DFT results

Within DFT-r2SCAN, ordered Hf1.5Zr0.5Mn (space group P4/mmm) is found to have an unscreened Drude plasma frequency ħω_p of 3.11 eV, a lowest bare plasma energy over all polarisations of 2.34 eV, a lowest plasmon energy of 16.90 eV, a quasi-static Q_LSPR (−ε1/ε2) at 633 nm of 0.27, a solar absorptance at zero transmittance of 39 % and a luminous transmittance of a 10 nm thick film of 26 %.

Within DFT-r2SCAN, La2ScRh4As3 (space group P-4m2) is found to have an unscreened Drude plasma frequency ħω_p of 2.12 eV, a lowest bare plasma energy over all polarisations of 1.79 eV, a lowest plasmon energy of 14.96 eV, a solar absorptance at zero transmittance of 52 %, a luminous transmittance of a 10 nm thick film of 28 % and a hyperbolic bandwidth of 0.00 eV.

Within DFT-r2SCAN, HfZrNiAs (space group P21/m) is found to have an unscreened Drude plasma frequency ħω_p of 2.90 eV, a lowest bare plasma energy over all polarisations of 1.83 eV, a lowest plasmon energy of 18.06 eV, a solar absorptance at zero transmittance of 49 %, a luminous transmittance of a 10 nm thick film of 33 % and a hyperbolic bandwidth of 0.00 eV.

Within DFT-r2SCAN, PtRhY2 (space group Amm2) is found to have an unscreened Drude plasma frequency ħω_p of 4.20 eV, a lowest bare plasma energy over all polarisations of 3.51 eV, a lowest plasmon energy of 10.25 eV, a solar absorptance at zero transmittance of 43 %, a luminous transmittance of a 10 nm thick film of 21 % and a hyperbolic bandwidth of 0.00 eV.

Within DFT-r2SCAN, C3Hf2Ta (space group Pnma) is found to have an unscreened Drude plasma frequency ħω_p of 5.13 eV, a lowest bare plasma energy over all polarisations of 4.91 eV, a lowest plasmon energy of 22.51 eV, a solar absorptance at zero transmittance of 49 %, a luminous transmittance of a 10 nm thick film of 49 % and a hyperbolic bandwidth of 0.00 eV.

Within DFT-r2SCAN, PdTiZn6 (space group P4/mmm) is found to have an unscreened Drude plasma frequency ħω_p of 4.79 eV, a lowest bare plasma energy over all polarisations of 3.26 eV, a lowest plasmon energy of 14.09 eV, a solar absorptance at zero transmittance of 40 %, a luminous transmittance of a 10 nm thick film of 19 % and a hyperbolic bandwidth of 0.00 eV.

CrMn (space group Pm-3m) was studied in DFT-r2SCAN, where its unscreened Drude plasma frequency ħω_p equals 5.18 eV, its lowest plasmon energy equals 15.16 eV, its solar absorptance at zero transmittance equals 52 %, its luminous transmittance of a 10 nm thick film equals 38 % and its average interband ε₂ between 800 and 2500 nm equals 7.7.

AgErMg (space group P-62m) was studied in DFT-r2SCAN, where its unscreened Drude plasma frequency ħω_p equals 4.03 eV, its lowest bare plasma energy over all polarisations equals 3.38 eV, its quasi-static Q_LSPR (−ε1/ε2) at 633 nm equals 0.71, its solar absorptance at zero transmittance equals 32 %, its luminous transmittance of a 10 nm thick film equals 29 % and its average interband ε₂ between 800 and 2500 nm equals 38.

RhZnAl4 (space group I41/amd) was studied in DFT-r2SCAN, where its unscreened Drude plasma frequency ħω_p equals 6.57 eV, its lowest plasmon energy equals 16.05 eV, its quasi-static Q_LSPR (−ε1/ε2) at 633 nm equals 1.2, its solar absorptance at zero transmittance equals 28 %, its luminous transmittance of a 10 nm thick film equals 46 % and its hyperbolic bandwidth equals 0.00 eV.

Within r²SCAN+rVV10, Sr3Au4Sb4 (space group Immm) is found to have an unscreened Drude plasma frequency ħω_p of 3.37 eV, a lowest bare plasma energy over all polarisations of 1.53 eV, a lowest plasmon energy of 11.80 eV, a solar absorptance at zero transmittance of 50 %, a luminous transmittance of a 10 nm thick film of 28 % and a hyperbolic bandwidth of 0.00 eV.

ErGe2Ni (space group Immm) was studied in DFT-r2SCAN, where its unscreened Drude plasma frequency ħω_p equals 4.03 eV, its lowest bare plasma energy over all polarisations equals 2.90 eV, its lowest plasmon energy equals 16.80 eV, its solar absorptance at zero transmittance equals 46 %, its luminous transmittance of a 10 nm thick film equals 24 % and its hyperbolic bandwidth equals 0.00 eV.

Sc3PtAu2 (space group P4/mmm) was studied in DFT-r2SCAN, where its unscreened Drude plasma frequency ħω_p equals 5.62 eV, its lowest bare plasma energy over all polarisations equals 4.47 eV, its lowest plasmon energy equals 11.92 eV, its quasi-static Q_LSPR (−ε1/ε2) at 633 nm equals 0.82, its solar absorptance at zero transmittance equals 38 % and its luminous transmittance of a 10 nm thick film equals 62 %.

Within DFT-r2SCAN, In3La2Pt4Sn (space group P-4m2) is found to have an unscreened Drude plasma frequency ħω_p of 4.21 eV, a lowest bare plasma energy over all polarisations of 2.99 eV, a lowest plasmon energy of 11.31 eV, a quasi-static Q_LSPR (−ε1/ε2) at 633 nm of 0.44, a solar absorptance at zero transmittance of 39 % and a luminous transmittance of a 10 nm thick film of 36 %.

Within DFT-r2SCAN, Co2HfMg (space group Fm-3m) is found to have an unscreened Drude plasma frequency ħω_p of 3.01 eV, a lowest plasmon energy of 15.35 eV, a solar absorptance at zero transmittance of 45 %, a luminous transmittance of a 10 nm thick film of 24 % and an average interband ε₂ between 800 and 2500 nm of 34.

TiMnCo2Ir2Ga2 (space group P-4m2) was studied in DFT-r2SCAN, where its unscreened Drude plasma frequency ħω_p equals 2.59 eV, its lowest bare plasma energy over all polarisations equals 2.06 eV, its lowest plasmon energy equals 19.33 eV, its solar absorptance at zero transmittance equals 49 %, its luminous transmittance of a 10 nm thick film equals 17 % and its hyperbolic bandwidth equals 0.00 eV.

Within DFT-r2SCAN, AgSi2Sr (space group Cmcm) is found to have an unscreened Drude plasma frequency ħω_p of 3.99 eV, a lowest bare plasma energy over all polarisations of 3.05 eV, a lowest plasmon energy of 13.68 eV, a solar absorptance at zero transmittance of 48 %, a luminous transmittance of a 10 nm thick film of 37 % and a hyperbolic bandwidth of 0.00 eV.

VRh4Zn3 (space group R-3m) was studied in DFT-r2SCAN, where its unscreened Drude plasma frequency ħω_p equals 3.17 eV, its lowest bare plasma energy over all polarisations equals 2.58 eV, its lowest plasmon energy equals 14.31 eV, its solar absorptance at zero transmittance equals 39 %, its luminous transmittance of a 10 nm thick film equals 11 % and its hyperbolic bandwidth equals 0.00 eV.

InIr2Nb2 (space group P4/mbm) was studied in DFT-r2SCAN, where its unscreened Drude plasma frequency ħω_p equals 3.91 eV, its lowest bare plasma energy over all polarisations equals 3.71 eV, its lowest plasmon energy equals 14.43 eV, its solar absorptance at zero transmittance equals 42 %, its luminous transmittance of a 10 nm thick film equals 15 % and its hyperbolic bandwidth equals 0.00 eV.

Within DFT-r2SCAN, Na4Pt3 (space group P6/mmm) is found to have an unscreened Drude plasma frequency ħω_p of 5.04 eV, a lowest bare plasma energy over all polarisations of 3.74 eV, a lowest plasmon energy of 8.20 eV, a quasi-static Q_LSPR (−ε1/ε2) at 633 nm of 0.72, a solar absorptance at zero transmittance of 43 % and a luminous transmittance of a 10 nm thick film of 51 %.

La2Pt3Zn6 (space group P-62m) was studied in DFT-r2SCAN, where its unscreened Drude plasma frequency ħω_p equals 4.05 eV, its lowest bare plasma energy over all polarisations equals 3.50 eV, its lowest plasmon energy equals 11.74 eV, its quasi-static Q_LSPR (−ε1/ε2) at 633 nm equals 0.52, its solar absorptance at zero transmittance equals 34 % and its luminous transmittance of a 10 nm thick film equals 27 %.

ThRuAsN (space group P4/nmm) was studied in DFT-r2SCAN, where its unscreened Drude plasma frequency ħω_p equals 2.62 eV, its lowest bare plasma energy over all polarisations equals 0.61 eV, its lowest plasmon energy equals 15.11 eV, its solar absorptance at zero transmittance equals 59 %, its luminous transmittance of a 10 nm thick film equals 29 % and its hyperbolic bandwidth equals 0.26 eV.

Within DFT-r2SCAN, YbSi2 (space group I41/amd) is found to have an unscreened Drude plasma frequency ħω_p of 3.23 eV, a lowest bare plasma energy over all polarisations of 3.08 eV, a lowest plasmon energy of 15.88 eV, a quasi-static Q_LSPR (−ε1/ε2) at 633 nm of 0.23, a solar absorptance at zero transmittance of 41 % and a luminous transmittance of a 10 nm thick film of 25 %.

Bi2Pd5Pt (space group Pbam) was studied in DFT-r2SCAN, where its unscreened Drude plasma frequency ħω_p equals 3.82 eV, its lowest plasmon energy equals 18.27 eV, its quasi-static Q_LSPR (−ε1/ε2) at 633 nm equals 0.03, its solar absorptance at zero transmittance equals 40 %, its luminous transmittance of a 10 nm thick film equals 13 % and its hyperbolic bandwidth equals 0.00 eV.

TaMnCoRu (space group F-43m) was studied in DFT-r2SCAN, where its unscreened Drude plasma frequency ħω_p equals 2.71 eV, its lowest plasmon energy equals 16.10 eV, its solar absorptance at zero transmittance equals 46 %, its luminous transmittance of a 10 nm thick film equals 15 % and its average interband ε₂ between 800 and 2500 nm equals 31.